With binary-encounter-Bethe (BEB) theory on G0W0 levels//ωB97X-D3(BJ), we obtain for gaseous Ta(NtBu)(NMe2) (name: (tert-butylimido)(dimethylamido)tantalum) (remark: not checked against measurements) a Maxwellian-averaged ionization rate coefficient at an electron temperature of 2 eV of 2.9e-15 m³/s, a Maxwellian-averaged ionization rate coefficient at an electron temperature of 3 eV of 1.3e-14 m³/s, a Maxwellian-averaged ionization rate coefficient at an electron temperature of 5 eV of 5.9e-14 m³/s and a Maxwellian-averaged ionization rate coefficient at an electron temperature of 10 eV of 2.4e-13 m³/s.

Calculations on a Ga atom (bonded to 4 O; 3.46 Å from the defect) at interstitial H (charge +1; as a hydroxyl; nearest metals Ga at 2.3 Å, Zn at 2.4 Å, Zn at 2.5 Å, Ga at 2.7 Å and Ga at 2.8 Å) in amorphous GaZnO_x (Ga/Zn = 1/1) with DFT (r2SCAN) (remark: such values missed their lab check; a learned potential made the glass) yield a ⁷¹Ga quadrupolar coupling constant C_Q of 36.1 MHz and an electric field gradient asymmetry parameter of 0.11.

Calculations on an N atom (in C2H6N; bonded to 2 C, and to 2 Zn of the surface) of the adsorbed product of the step Sn(NMe2)4 → Sn(NMe2)3* + NMe2* on bare wurtzite ZnO(10-10) surface (at a coverage of 0.75/nm²) with PBEsol ΔSCF on r²SCAN+rVV10 geometries (remark: not checked against measurements; the product may have lower forms) yield a nitrogen 1s binding energy minus that of nitrogen bonded to 2 carbon atoms and one tin atom in gaseous Sn(NMe2)4 of -0.33 eV.

With hybrid DFT (HSE06), we obtain for the Y–Y complex (YHf–YHf) in m-hafnium oxide (charge -1, spin 1/2, about C1 symmetry, nucleus: O with 2 Hf at 2.00 to 2.09 Å and 1 Y at 2.17 Å, 2.82 Å from the atom with the most spin) (remark: a lower, rearranged state exists) a ¹⁷O principal hyperfine coupling constant (smallest in magnitude) of -0.37 MHz, an intermediate-magnitude principal value of the ¹⁷O hyperfine tensor of -0.51 MHz, a principal component of A(¹⁷O) with the largest absolute value of -14.6 MHz and a core spin-polarisation contribution to A_iso(¹⁷O) of 3.80 MHz.